Calculated properties

Compound & Case & Method & Remark & ¹¹⁵In NQCC (C_Q) [MHz] \\
\hline
amorphous InGaZnO_x (In/Ga/Zn molar ratio 1/1/2) & In atom (bonded to 5 O at 2.07 to 2.28 Å), defect-free, quenched sample 7 & LAK on r2SCAN geometries & such values missed their lab check, which had only other elements; a learned potential made the glass & 278 \\